Simulation summary

Compound & Symmetry & Theory & Net magnetic moment [μB/atom] \\
\hline
Cu$_2$O$_2$PuS$_2$Y & #99 & r²SCAN & 0.62 \\
CdGdRh$_4$ & #216 & r²SCAN & 1.16 \\
BaK$_2$MnO$_8$V$_2$ & #164 & r²SCAN+U & 0.36 \\
Na$_2$O$_7$V$_3$ & #147 & r²SCAN+U & 0.25 \\
Ge$_2$V & #140 & r²SCAN & 0.00 \\
Fe$_3$(PO$_4$)$_2$·4H$_2$O & #14 & r²SCAN+U & 0.00 \\
Cr4GaC2As & P-6m2 & r²SCAN & 0.01 \\
Tl2MnVF6 & Fm-3m & r²SCAN+U & 0.20 \\
AsCoCu & #129 & r²SCAN & 0.19 \\
Fe$_5$Ga$_7$La & #44 & r²SCAN & 0.94 \\
I$_{10}$IrY$_6$ & #2 & r²SCAN+rVV10 & 0.06 \\
ordered GdBeGe$_{0.5}$Si$_{0.5}$ & #187 & r²SCAN & 2.55 \\
Br$_6$Cl$_2$Fe$_2$Tl & #147 & r²SCAN+U+rVV10 & 0.82 \\
F$_6$GdK$_2$ & #189 & r²SCAN & 0.00 \\
AlCdCe$_3$S$_7$ & #173 & r²SCAN & 0.25 \\
FeKMo$_2$O$_8$ & #15 & r²SCAN+U & 0.00 \\
CrIrPt2 & P4mm & r²SCAN & 0.00 \\
Li2Ni(CO3)2 & P21/c & r²SCAN+U & 0.18 \\
GaNi$_{14}$Zn & #38 & r²SCAN & 0.53 \\
MoNaO$_8$S$_2$ & #147 & r²SCAN+U & 0.25 \\
Rb2LiNp3S8 & P1 & r²SCAN+rVV10 & 0.57 \\
F$_5$NbO$_2$ & #44 & r²SCAN+rVV10 & 0.00 \\
Mn$_4$MoV$_3$ & #47 & r²SCAN & 0.24 \\
Ag$_2$Pd$_9$Pt & #123 & r²SCAN & 0.22 \\
Co$_2$NiPt$_8$ & #12 & r²SCAN & 0.68 \\
MnNi$_2$PdPt & #11 & r²SCAN & 1.22 \\
SrLaNi10 & Pmmm & r²SCAN & 0.35 \\
Cl$_6$InNaPa & #163 & r²SCAN+rVV10 & 0.11 \\
CoIr6B3 & P21/m & r²SCAN & 0.24 \\
Ag$_2$CuF$_6$Tl & #2 & r²SCAN+U & 0.00 \\
C$_{12}$H$_{12}$Ag$_2$CoN$_8$ & #114 & r²SCAN+rVV10 & 0.09 \\
FePt$_6$V & #123 & r²SCAN & 0.77 \\